Computed values

| formula | symmetry | case | functional | remark | result |
|---|---|---|---|---|---|
| silanol-terminated SiO2(101) in the α-cristobalite structure, α_OH = 4.9 OH/nm² (single silanols only) | - | reaction O-SiMe3* + H2O → O-H* + SiMe3(OH) (inhibitor's displacement; following O-H* + SiMe3(NMe2) → O-SiMe3* + HNMe2; the grafted Si is bonded to one O of the surface), 1.63 nm² cell | transition-state theory on ωB97M-V//r²SCAN+rVV10 | not checked against measurements | log10 r (r in s⁻¹ per free site), from the gas phase at 1 Torr and 100 °C -14.2; log10 r (r in s⁻¹ per free site), from the gas phase at 1 Torr and 200 °C -11.0; log10 r (r in s⁻¹ per free site), from the gas phase at 1 Torr and 300 °C -8.8; log10 r (r in s⁻¹ per free site), from the gas phase at 1 Torr and 400 °C -7.3; log10 of the rate constant in s⁻¹ from the adsorbed state at 100 °C -10.8; log10 of the rate constant in s⁻¹ from the adsorbed state at 200 °C -6.0 |
| reaction Co(tmeda)Cl* → Co(tmeda)* + Cl* on Si-terminated CoSi2(111) | - | tmeda: tetramethylethylenediamine | harmonic transition-state theory on rev-vdW-DF2 | this method missed its lab check on barriers; no saddle was found on the path | log10 of the forward rate constant in s⁻¹ at 200 °C 12.3; log10 of the forward rate constant in s⁻¹ at 300 °C 12.6; log10 of the forward rate constant in s⁻¹ at 400 °C 12.8; log₁₀(k_−1/s⁻¹), reverse step, per site with θ = 1 for each reacting adsorbate, T = 300 °C 9.1 |
| gas-phase reaction ZnMe(vinyl) → ZnHMe + C2H2 | - | - | PBE0-D3(BJ) | not checked against measurements | enthalpy change of the reaction at 298 K 180.0 kJ mol⁻¹; reaction entropy change at 298 K, 1 bar 119 J/(mol K) |
| freestanding ZrO2 membrane with (010) faces and 4 cation layers, derived from the polar oIII polymorph (Pca2_1) | - | polar axis c, in-plane lattice relaxed, with areas as cut, bare | one-shot HSE06 on r²SCAN+rVV10 orbitals and geometries | not checked against measurements | surface energy (mean of both faces) 1.7 J/m2; total energy relative to the bulk m-phase (P21/c) 770.9 meV per cation; parent bulk phase energy with the monoclinic (P21/c) bulk set to zero 62.4 meV per cation |
| aniline adsorbed on diamond(100)-(2×1), with one H on each dimer atom | - | coverage 0.99 per nm², intact | r²SCAN+rVV10 | - | net Bader charge of the adsorbate 0.01 e; ΔE_vac on adsorption 0.28 eV |
| bare Ru(0001) slab | - | reaction SiH3(NiPr2) → SiH2(NiPr2)* + H* (SiH3(NiPr2) = (diisopropylamino)silane) at a full inhibitor layer of (dimethylamino)trimethylsilane (bound by SiMe3(NMe2) → SiC5H14N* + ½ H2; 1.9 per nm²), less one molecule per cell,, 1.57 nm² cell, gas at 10 Pa | transition-state theory on optB88-vdW//r²SCAN+rVV10 | not checked against measurements; an upper limit; with estimated vibrations | base-10 logarithm of the reactive sticking coefficient, 250 °C 0.0 |
| the reaction SiH4* → SiH3* + H* on Mo(110) precovered with 1.7 (CH3)3CN per nm² | - | 1.75 nm² cell | optB88-vdW//rev-vdW-DF2 | not checked against measurements; an adsorbed state may be short-lived; it may split as it lands | reaction energy with each species adsorbed separately -0.38 eV |
| Si2N2O | Cmc21, orthorhombic | Ti replacing Si, charge -2, spin 1, about C1 symmetry, nucleus: Si with 1 O at 1.64 Å and 3 N at 1.65 to 1.75 Å, 3.07 Å from the atom with the most spin | DD-PBE0 on HSE06 geometries | this charge is never the stable one; the ground state is unsure; the isotropic part lacks core polarization | ²⁹Si a_iso -22.1 MHz; b(²⁹Si) (A∥ = a + 2b) -0.82 MHz |
| hydroxylated (-111) face of monoclinic-phase HfO2 bearing 2.3 terminal and 2.3 bridging OH groups per square nanometer | - | C atom (bonded to 3 H and C; one of 3 alike) of intact adsorbed AlEt3, coverage 0.76 per nm² | PBEsol ΔSCF on r²SCAN+rVV10 geometries | its lab check passed, but had no case like this; a bond of the surface opens | C 1s XPS binding energy referred to the vacuum level of the surface before adsorption and calibrated to a single measured peak 289.30 eV |
| corundum (Al2O3) | - | O vacancy, net spin 1 μB at charge -1 and 0 μB at charge -2 | DD-r²SCAN + one-dimensional multiphonon theory with HSE06 coupling | one charge is never the lowest (negative U); a lower electronic state was found; such values missed their lab check badly, and real capture can be far faster | direct nonradiative multiphonon electron capture cross section at room temperature, initial charge state -1 6.1e-19 cm² |
| regular Al-O bond near the interface of Al2O3 on GaN(0001) | - | 1.6 Å into the amorphous Al2O3 from interface 1, the Ga face, (0001), of GaN against Al2O3, total charge 0, reaction: among the atoms of Al-O + H2, a step that breaks Ga-O, O-Al and H-H and forms Ga-H and O-H | HSE | one path at one site in one model; a more direct path may be much lower; not checked against measurements | energy at the top of the minimum-energy path relative to the unreacted neutral site and isolated H2 1.76 eV |
| Si-N bond scission by aqueous H3PO4 in Si(NH2)3-NHSi(NH2)3 (a model cluster for Si3N4) | - | 3 further explicit waters, etchant at 1 mol/L, associative path | ωB97M-V/C-PCM//B3LYP-D4 | this method missed its lab check | product-complex free energy at 25 °C, referenced to the free reactants -85.4 kJ mol⁻¹ |
| substitutional Na on the Mo site in freestanding 2H-MoS2 monolayer | - | - | dielectric-dependent range-separated hybrid r²SCAN | - | most positive thermodynamically stable charge 1 e; most negative stable charge state -2 e |
| decomposition of surface-bound CF2O to surface-bound CF2 and oxygen adatom on Rh(111) | - | - | RPBE//rev-vdW-DF2 | the reactant is unbound in this method, so this means little | forward activation barrier from the adsorbed reactant 0.96 eV |
| zinc-blende GaAs | - | Ir interstitial defect, net spin 2 μB at charge +1 and 1 μB at charge 0, in a metastable form at charge +1 | r²SCAN + one-dimensional multiphonon theory with HSE06 coupling | the spin is unsure; from an extrapolated curve; such values missed their lab check badly, and real capture can be far faster | direct non-radiative multiphonon capture cross-section for holes at room temperature, defect initially in charge state 0 7e-15 cm² |
| diamond cubic Si | Fd-3m | Cu on Si's site, charge +1, spin 1, about C3v symmetry, nucleus: Si with 3 Si at 2.35 to 2.36 Å and 1 Cu at 2.42 Å, 2.42 Å from the atom with the most spin | DD-PBE0 on HSE06 geometries | the ground state is unsure; rough, as it's sensitive to the k-mesh; the isotropic part lacks core polarization | ²⁹Si a_iso -3.77 MHz; b(²⁹Si) (A∥ = a + 2b) -1.61 MHz |
| F on O's site in amorphous In-Zn oxide (In:Zn = 1:3) | - | charge +1, as a fluoride ion, with F bonded to Zn at 2.07 Å, Zn at 2.14 Å, In at 2.25 Å | r²SCAN | a learned potential made the glass | wavenumber of the highest harmonic normal mode of the defect in a frozen host 356 cm^-1; Bader charge on that F atom -0.80 e |
| C_Se + V_Se (same atomic plane) in a free-standing 2H-WSe2 ML | - | - | rev-vdW-DF2 | not checked against measurements | formation energy when neutral (from graphite and solid Se) 5.61 eV |
| MoSi2 | I4/mmm, tetragonal | C11b structure, in tension along [110], other stresses relaxed | GGA-PBEsol | - | true tensile stress at 1% strain 4.33 GPa; true tensile stress at 2.5% strain 10.3 GPa; true tensile stress at 5% strain 18.9 GPa; true tensile stress at 7.5% strain 25.8 GPa; true tensile stress at 10% strain 31.1 GPa |
| aqueous-phase ligand substitution [Ba(H2O)9]²⁺ + C2H6O7P2²⁻ → [Ba(C2H6O7P2)(H2O)6] + 3 H2O | - | ligand, in any protonation state: 1-hydroxyethane-1,1-diphosphonate | ωB97M-V/SMD//B3LYP-D4 with 12 explicit outer waters | this method missed its lab check; the method's mean absolute error on like measurements is 1.8 log units | log10 of the stability constant at 25 °C 0.7; Δ_rG° at 25 °C -3.9 kJ mol⁻¹ |
| β-Si3N4(0001) with 6.0 OH/nm² and 6.0 NH/nm² | - | reaction O-H* + Mo(C6H6)2 → O-Mo(C6H6)(C6H6·H)*, 1.50 nm² cell, gas at 10 Pa | transition-state theory on r²SCAN+rVV10 | this method missed its lab check on sticking probabilities; a lower path may exist; the slab has a lower form | activation energy for reaction out of the adsorbed state from the Arrhenius equation at 250 °C 1.55 eV; log₁₀ of the Arrhenius prefactor for the surface reaction starting from the adsorbed state, in s⁻¹, at 250 °C 12.6; log10 of the first-order rate constant for reaction of the adsorbed species, in s⁻¹, at 250 °C -2.4; common logarithm of the rate coefficient for the reverse process (per second) at 250 °C 2.9 |
| reduced-density amorphous InGaZnO4 (ρ = 5.53 g cm⁻³) | - | In atom (bonded to 5 O; 1.96 Å from the defect) at an O vacancy (charge +2; the missing O was bonded to 2 In and 2 Zn; nearest metals In at 2.0 Å, Zn at 2.5 Å, In at 2.6 Å, Zn at 3.1 Å and Zn at 3.3 Å) | HSE06 on r²SCAN geometries | such values missed their lab check, which had only other elements; a learned potential made the glass; includes a lasting rearrangement of the glass | QCC C_Q for In-115 114 MHz |
| bare NiSi(010), in the setting Pnma, whose b is the shortest axis | - | O atom (in C2F3O; bonded to C, and to Si of the surface) of reacted CF3COOH (split into OH (on Si) and C2F3O (on Ni and Si)), coverage 0.89 per nm² | r²SCAN on r²SCAN+rVV10 geometries | the thin slab distorts; the surface is metastable, as it has a lower form; other products may be lower | net Bader charge of the oxygen atom in the ground state -1.37 e; Bader atomic charge q(O) in the core-hole final state, hole charge counted -0.84 e; screening electrons gained by the adsorbate with the core hole (Bader count, which overstates charge transfer) 0.64 |
| otherwise clean Si(001)-2×1, with one Ga atom just under the site | - | reaction Cl* + H* → HCl(g) (recombinative desorption) at the two atoms of one dimer (Si-Cl and Si-H), 2.36 nm² cell | RPBE//r²SCAN+rVV10 | r2SCAN+rVV10 missed its lab check on barriers; a lower path may exist; no saddle was found | barrier height 2.27 eV |